trigonal As2CuLuMg (space group P3m1) by DFT-HSE06 => magnetic moment 0.00 μB/atom